With HSE, we obtain for BaC2O5 in C2/c a static dielectric constant κ of 5.3.